Simulation summary

crystal & system & method & remark & C_Q(¹¹⁵In) [MHz] \\
\hline
a-InGaZnO$_4$ (low density, 5.53 g/cc) & In atom (bonded to 6 O at 2.08 to 2.37 Å), sample 7, generated by quenching, no defect introduced & LAK on r²SCAN geometries & such values missed their lab check, which had only other elements; a learned potential made the glass & -279 \\